cubic SiSn (Fm3̄m) | GFN1-xTB (tight binding) | energy relative to the Pmma phase 299.3 meV per atom
2H-SiGe | PW91 (remark: doubtful: it includes the strain energy of another functional's geometry) | energy relative to the Pmma phase 35.17 meV per atom
2H-silicon carbide (P6₃mc), started as wurtzite | DFT-PBE | energy relative to the Pmma phase -769.3 meV per atom